DFT results

compound & symmetry & functional & result \\
\hline
Cd2SF2 & P42/nmc, no. 137 & r2SCAN+rVV10 & magnetization M 0.00 μB/atom \\
MgWN2 & P-6m2 & r2SCAN meta-GGA & heat of formation -0.95 eV per atom \\